Computed values

Compound & Symmetry & System & Functional & Remark & Result & experimental value \\
\hline
wurtzite-stannite copper zinc silicon sulfide & - & +4.5% [010] uniaxial strain & DFT-PBEsol & - & calculated minimum direct band gap 1.323 eV & unstrained Cu2ZnSiS4 (wurtz-stannite, Pmn21): smallest direct gap = 3.39 eV (single crystal, E perpendicular to c, extrapolated to 0 K, piezoreflectance) \\
monoclinic C₇H₈N₄S & P2₁, #4 & - & rVV10 & - & calculated minimum direct band gap 2.572 eV & - \\
C10H12N2O4 & P-1 & - & r2SCAN+D3(BJ) & - & calculated minimum direct band gap 4.438 eV & - \\
SrO2 & C2/c & +0.75% shear strain between [010] and [001] & DFT-HSE06 & - & calculated minimum direct band gap 5.408 eV; elastic strain energy 0.105 meV per atom; shear stress component 0.279 GPa & - \\
orthorhombic CO₂ (carbon dioxide) & Pbcn, #60 & - & PBEsol+D3 & - & calculated minimum direct band gap 7.943 eV & - \\
triclinic H₂InCl₅ & P1, #1 & - & HSE06+D3 & - & calculated minimum direct band gap 5.143 eV & - \\
orthorhombic MgCd₂Hg₂Te₅ & Imm2, #44 & (001) in-plane biaxial strain of +4.5%, no out-of-plane cell relaxation & GW (G0W0@r2SCAN) & - & calculated minimum direct band gap 0.644 eV & - \\
rhombohedral YbOCl (ytterbium oxychloride) & R3̄m, #166 & -3% [112̄0] uniaxial strain & HSE06+D3 & 4f levels left out & calculated minimum direct band gap 6.505 eV; orientationally averaged effective hole mass (harmonic average) 1.799 m0; elastic strain energy 6.947 meV per atom; stress along the uniaxial loading direction (positive for tension) -4.039 GPa & - \\
monoclinic Ag₂SbInTe₄ & C2, #5 & - & r2SCAN0 & - & calculated minimum direct band gap 2.147 eV & - \\
ScGe2BiTe5 & P3m1 & -3% biaxial strain in the (0001) plane & DFT (LDA) & - & calculated minimum direct band gap 0.779 eV & - \\
monoclinic Pb₃Cd₂S₅ & C2/m, #12 & - & DFT-HSE06 & - & calculated minimum direct band gap 1.887 eV & - \\
rhombohedral Al₇P₂AsSb₄ & R3m, #160 & cell parameters taken from Ga₇P₂AsSb₄ & DFT-HSE06 & - & calculated minimum direct band gap 1.045 eV & - \\
triclinic Cs₂NaLi₂Br₅ & P1, #1 & +1.5% [100] uniaxial strain & evGW0@r2SCAN & doubtful: the cell's symmetry or starting geometry may have kept it from a lower structure & calculated minimum direct band gap 7.051 eV & - \\
orthorhombic Cu₂SnS₂Te & Imm2, #44 & - & r2SCAN0 & - & calculated minimum direct band gap 1.556 eV & - \\
monoclinic C₆H₂F₄O₂ & P2₁/c, #14 & - & mBEEF & - & calculated minimum direct band gap 3.463 eV & - \\
Pb4Sn2S3Se3 & Cm & - & r2SCANh+SOC & - & calculated minimum direct band gap 0.509 eV & - \\
monoclinic SnSiO₃ & P2/c, #13 & - & SCAN+rVV10 & - & calculated minimum direct band gap 2.690 eV & - \\
tetragonal Rb₂SrF₂I₂ & I4/mmm, #139 & cell parameters taken from Rb₂CaF₂I₂ & DD-r2SCANH & - & calculated minimum direct band gap 6.651 eV & - \\
c-hafnium(IV) nitride & - & (110) in-plane biaxial strain of +3%, no out-of-plane cell relaxation & GW (G0W0@PBEsol) & - & calculated minimum direct band gap 1.730 eV & unstrained Hf3N4 (cubic (c-Hf3N4), I-43d): band gap = 1.8 eV \\
orthorhombic CsMg₂Zn₂As₃ & Pmmm, #47 & - & DFT-HSE06 & - & calculated minimum direct band gap 1.456 eV & - \\
monoclinic Pb₃SnS₄ & C2/c, #15 & - & HSE03 & - & calculated minimum direct band gap 0.402 eV & - \\
triclinic C₉H₇N₅ & P1̄, #2 & - & evGW0@PBEsol & - & calculated minimum direct band gap 6.507 eV & - \\
monoclinic W₂MoS₄Te₂ & Cm, #8 & - & HSE06+D3(BJ) & - & calculated minimum direct band gap 1.849 eV & - \\
tetragonal LiZnCdGaSe₄ & I4̄, #82 & +1.5% (110) biaxial strain & GLLB-SC & - & calculated minimum direct band gap 2.530 eV & - \\
tetragonal In₂B₃N₅ & I4̄m2, #119 & at 8 GPa & DFT-r2SCAN & - & calculated minimum direct band gap 0.978 eV & - \\
Na4ZnAs2 & R-3m & - & HSE12 & - & calculated minimum direct band gap 1.577 eV & - \\
rhombohedral SnGeSeTe & R3m, #160 & +2% [0001] uniaxial strain & DFT-HSE06 & - & calculated minimum direct band gap 0.618 eV & - \\
monoclinic CsKI₂O₆ & Pm, #6 & -0.75% (001) biaxial strain & DFT-HSE06 & - & calculated minimum direct band gap 4.123 eV; elastic strain energy 0.484 meV per atom; mean in-plane stress σ_∥ (positive = tensile) -0.393 GPa & - \\
Au4In4TeSe7 & Pm & - & DFT-HSE06 & - & calculated minimum direct band gap 2.357 eV & - \\
orthorhombic Li₂GeSe₃ & Imm2, #44 & - & DFT-PBEsol & - & calculated minimum direct band gap 0.664 eV & - \\
orthorhombic YSc₃AlN₅ & Imm2, #44 & - & GW (G0W0@HSE06) & - & calculated minimum direct band gap 1.810 eV; median of the optical transition energies 6.518 eV & - \\
tetragonal BaF₂ (barium fluoride) & P4/nmm, #129 & -0.5% [110] uniaxial strain & DD-r2SCANH+SOC & - & calculated minimum direct band gap 11.25 eV & unstrained BaF2 (fluorite, Fm-3m): smallest direct gap = 11.0 eV (single crystal, Γ15-Γ1 interband transition, above exciton peak, reflection spectra) \\